Simulation summary

PBEsol gives TaV7 [I4/mmm, tetragonal] (shear strain of +3% between the [001] and [100] directions) a mean density of states in a window of roughly ±0.2 eV centred on EF of 1.708 states/eV per atom, an E(ε) − E(0) of 1.133 meV atom⁻¹ and a shear stress component of 0.812 GPa.

BEEF-vdW predicts that NiAgGa4 [P4/mmm, tetragonal] has a mean density of states in a window of roughly ±0.2 eV centred on EF of 0.418 states/eV per atom.

LDA predicts that NbVI6 [P-31m, trigonal] (+1.5% uniaxial deformation along [11-20]) has a mean density of states in a window of roughly ±0.2 eV centred on EF of 0.812 states/eV per atom, a spin polarisation near the Fermi level of 71.63 % and a maximum local spin moment of 2.031 Bohr magnetons.

rev-vdW-DF2 predicts that HfTaSe4 [P-3m1, trigonal] (+1.5% (0001) biaxial strain, out-of-plane dimension fixed) has a mean density of states in a window of roughly ±0.2 eV centred on EF of 0.428 states/eV per atom, an E(ε) − E(0) of 4.475 meV atom⁻¹ and a mean in-plane stress (negative in compression) of 2.107 GPa.

PBEsol gives Ru5CoNi2 [I4/mmm, tetragonal] (under an applied pressure of 8 GPa) a mean density of states in a window of roughly ±0.2 eV centred on EF of 1.114 states/eV per atom, a spin polarisation near the Fermi level of -4.32 % and a maximum local spin moment of 1.201 Bohr magnetons.

r2SCAN gives TaRuCo2 [I4/mmm, tetragonal] (biaxially strained by +0.8% in the (001) plane) a mean density of states in a window of roughly ±0.2 eV centred on EF of 0.731 states/eV per atom, a Fermi velocity averaged over the Fermi surface of 3.228 10⁵ m/s, an E(ε) − E(0) of 2.249 meV atom⁻¹ and a mean in-plane stress (negative in compression) of 3.665 GPa.

r2SCAN predicts that Ti4GeC2P [P-6m2] (+1% uniaxial strain along [11-20], other dimensions held) has a mean density of states in a window of roughly ±0.2 eV centred on EF of 0.381 states/eV per atom, an E(ε) − E(0) of 1.219 meV atom⁻¹ and a uniaxial stress (+ tensile, − compressive) of 3.074 GPa.

r2SCAN gives Ga4N2PAs [Cm, monoclinic] a mean density of states in a window of roughly ±0.2 eV centred on EF of 0.088 states/eV per atom.

r2SCAN predicts that WPdNi2Ge2 [P4mm, tetragonal] (shear strain of +2.25% between the [110] and [001] directions) has a mean density of states in a window of roughly ±0.2 eV centred on EF of 0.750 states/eV per atom, an E(ε) − E(0) of 1.148 meV atom⁻¹ and a shear stress component of 1.211 GPa.

PBEsol predicts that HfTiNbSn [P4mm, tetragonal] (biaxially strained by +1.6% in the (001) plane) has a mean density of states in a window of roughly ±0.2 eV centred on EF of 0.721 states/eV per atom, a Fermi velocity averaged over the Fermi surface of 3.471 10⁵ m/s, an E(ε) − E(0) of 5.501 meV atom⁻¹ and a mean in-plane stress (negative in compression) of 3.076 GPa.

LDA (VWN) gives CdGeS2 [P4/mmm] (on the lattice of MgGeS2) a mean density of states in a window of roughly ±0.2 eV centred on EF of 0.098 states/eV per atom.

PBEsol predicts that ScPt5As [P4/mmm] (on the lattice of YPt5As) has a mean density of states in a window of roughly ±0.2 eV centred on EF of 0.236 states/eV per atom, a Voigt–Reuss–Hill shear modulus of 66.13 GPa, a Young's modulus (Voigt–Reuss–Hill average) of 175.5 GPa, a second-order elastic constant C11 of 247.1 GPa, a second-order elastic constant C12 of 137.8 GPa and a second-order elastic constant C13 of 128.9 GPa.

rev-vdW-DF2 gives Sn2MnTe4 [R-3m, rhombohedral] a mean density of states in a window of roughly ±0.2 eV centred on EF of 0.420 states/eV per atom, a spin polarisation near the Fermi level of 48.98 % and a maximum local spin moment of 3.602 Bohr magnetons.

LDA predicts that Cd3SnS3Se [P4/mmm] (on the lattice of Cd3ZnS3Se) has a mean density of states in a window of roughly ±0.2 eV centred on EF of 0.162 states/eV per atom.

SCAN predicts that Nb2PtPd3 [Pmm2] has a mean density of states in a window of roughly ±0.2 eV centred on EF of 0.601 states/eV per atom.

PBEsol gives Zr5N4 [R-3m, rhombohedral] a mean density of states in a window of roughly ±0.2 eV centred on EF of 0.512 states/eV per atom.